r2SCAN meta-GGA run on Rb3Cr(O2)4 (I-42m) finished: V_zz(Cr) = -1.31 ×10²¹ V/m², EFG asymmetry parameter η at the Cr site = 0.00, magnitude of e²qQ/h at the Cr site = 4.77 MHz, highest ν_NQR(Cr) = 2.38 MHz
r2SCAN meta-GGA run on In2O3 (R-3) finished: conduction-band effective mass = 0.22 m_e; vs observed: In2O3 (Ia-3): electron mass 0.3 m_e (density-of-states)